Calculated properties

Within r2SCAN+rVV10, cubic Cd3HgSe4 [P-43m, no. 215] (at 300 K) is found to have a median mean free path of heat carriers of 7.4 nm, a v_median of heat-carrying phonons of 1.5 km/s and a median heat-carrier lifetime of 5.6 ps.
monoclinic CrMnO6Y2 [P21/c, no. 14] (at 300 K) was studied in r2SCAN+U, where its median mean free path of heat carriers equals 44 nm, its v_median of heat-carrying phonons equals 3.6 km/s and its median heat-carrier lifetime equals 12 ps.
monoclinic Ba2S2SiTe2 [P21/m, no. 11] (at 600 K) was studied in r2SCAN+rVV10, where its median mean free path of heat carriers equals 11 nm, its v_median of heat-carrying phonons equals 1.7 km/s and its median heat-carrier lifetime equals 5.7 ps.
Within r2SCAN+rVV10, Cs2UO2Se2 [C2/m] (at 600 K) is found to have a median mean free path of heat carriers of 6.6 nm, a v_median of heat-carrying phonons of 1.4 km/s and a median heat-carrier lifetime of 4.4 ps.
Within r2SCAN, hexagonal KNbS2 [P63/mmc, no. 194] (at 600 K) is found to have a median mean free path of heat carriers of 19 nm, a v_median of heat-carrying phonons of 2.9 km/s and a median heat-carrier lifetime of 6.4 ps.
Within r2SCAN+rVV10, trigonal AsBiCaMg2 [P3m1, no. 156] (at 300 K) is found to have a median mean free path of heat carriers of 47 nm, a v_median of heat-carrying phonons of 2.1 km/s and a median heat-carrier lifetime of 23 ps.
orthorhombic CoK2Se2 [Ibam, no. 72] (at 300 K) was studied in r2SCAN+rVV10, where its median mean free path of heat carriers equals 17 nm, its v_median of heat-carrying phonons equals 1.7 km/s and its median heat-carrier lifetime equals 7.9 ps.
Within r2SCAN+rVV10, monoclinic Te3Y2 [C2/m, no. 12] (at 600 K) is found to have a median mean free path of heat carriers of 25 nm, a v_median of heat-carrying phonons of 1.7 km/s and a median heat-carrier lifetime of 12 ps.